DFT results

We ran PBEsol on the solute element In at the (111)-oriented free surface of cubic Co (space group Fm-3m, #225) (In substituting for an edge Co atom of the close-packed B-type step (triangular microfacet) on unreconstructed vicinal (332), terrace width 11.3 Å, one In per 7.3 Å of step) and found that its magnetic moment on the In atom is 0.1 Bohr magnetons.